Formula & Symmetry & System & Theory & Remark & Result \\
\hline
cubic perovskite CaSnO$_{3}$ & Pm$\bar{3}$m & Sc-for-Ca substitution (ScCa), 1 in every 8 substituted & rev-vdW-DF2 & doubtful & net spin magnetization integrated over the cell 0.481 Bohr magnetons; largest local magnetic moment (spin contribution) 0.419 Bohr magnetons \\
Ge$_{3}$N$_{4}$ & P31c & C-for-N substitution (CN) (site 3 of 4), 1 in every 16 substituted & DFT (PBE) & doubtful & net spin magnetization integrated over the cell 0.500 Bohr magnetons; largest local magnetic moment (spin contribution) 0.126 Bohr magnetons \\
2H-CuInO$_{2}$ & - & neutral missing Cu atom (VCu), supercell of 32 atoms & WC & - & net spin magnetization integrated over the cell 1 Bohr magnetons; largest local magnetic moment (spin contribution) 0.129 Bohr magnetons \\
In$_{2}$Ga$_{3}$PAs$_{4}$ & Cm & Fe-for-Ga substitution (FeGa) (site 2 of 3), 1 in every 9 substituted & r2SCAN+rVV10 & - & net spin magnetization integrated over the cell 4.98 Bohr magnetons; largest local magnetic moment (spin contribution) 3.581 Bohr magnetons \\
ZnCdC$_{2}$O$_{6}$ & R$\bar{3}$ & neutral missing C atom (VC), supercell of 40 atoms & PBEsol+D3(BJ) & - & net spin magnetization integrated over the cell 4 Bohr magnetons; largest local magnetic moment (spin contribution) 0.962 Bohr magnetons \\
InGaSSe & P$\bar{6}$m2 & Mg-for-In substitution (MgIn), 1 in every 8 substituted & PBE+D3(BJ) & doubtful & net spin magnetization integrated over the cell 0.203 Bohr magnetons; largest local magnetic moment (spin contribution) 0.020 Bohr magnetons \\
HfTi$_{3}$O$_{8}$ & Pm & N-for-O substitution (NO) (site 5 of 8), 1 in every 16 substituted & DFT (PBEsol) & - & net spin magnetization integrated over the cell 0.999 Bohr magnetons; largest local magnetic moment (spin contribution) 0.448 Bohr magnetons \\
SnGe$_{2}$N$_{4}$ & P2$_{1}$/m & Ga-for-Ge substitution (GaGe) (site 1 of 2), 1 in every 12 substituted & DFT (PBE) & doubtful & net spin magnetization integrated over the cell 0.186 Bohr magnetons; largest local magnetic moment (spin contribution) 0.164 Bohr magnetons \\
face-centered cubic Co & - & Sn on a lattice site (SnCo), 1 in every 27 substituted & DFT (PBEsol) & doubtful & net spin magnetization integrated over the cell 39.75 Bohr magnetons \\
dolomite-type MgCdC2O6 & R-3 & Li substituting for Mg, 1 in 4 & DFT (PBE) & - & net spin magnetization integrated over the cell 1 Bohr magnetons; largest local magnetic moment (spin contribution) 0.039 Bohr magnetons \\
GaAl$_{3}$O$_{6}$ & R$\bar{3}$ & Cd-for-Ga substitution (CdGa), 1 in every 4 substituted & PBE+D3 & - & net spin magnetization integrated over the cell 1 Bohr magnetons; largest local magnetic moment (spin contribution) 0.107 Bohr magnetons \\
MgGa$_{2}$O$_{4}$ & I4$_{1}$/amd & Cu-for-Mg substitution (CuMg), 1 in every 4 substituted & DFT (PBE) & - & net spin magnetization integrated over the cell 1 Bohr magnetons; largest local magnetic moment (spin contribution) 0.602 Bohr magnetons \\
K$_{2}$MgH$_{4}$ & I4/mmm & O-for-H substitution (OH) (2-fold site), 12.5% O doping, +3.6% biaxial strain in the (001) plane & DFT (PBE) & - & net spin magnetization integrated over the cell 1 Bohr magnetons; largest local magnetic moment (spin contribution) 0.181 Bohr magnetons \\
rhombohedral K2Sn2O3 & R-3m & Ga substituting for Sn, 1 in 8 & AM05 & doubtful: the moment doesn't fit the electron count, so bands are partly filled on this k-mesh & net spin magnetization integrated over the cell 0.750 Bohr magnetons; largest local magnetic moment (spin contribution) 0.364 Bohr magnetons \\
Ga$_{4}$AsPSb$_{2}$ & Pm & neutral P interstitial (P$_{i}$), supercell of 32 atoms & DFT-LDA & - & net spin magnetization integrated over the cell 0.981 Bohr magnetons; largest local magnetic moment (spin contribution) 0.384 Bohr magnetons \\
InGa$_{3}$S$_{4}$ & P3m1 & As-for-S substitution (AsS) (site 2 of 4), 1 in every 16 substituted & HSE06+D3(BJ) & doubtful & net spin magnetization integrated over the cell 0.000 Bohr magnetons; largest local magnetic moment (spin contribution) 0.000 Bohr magnetons \\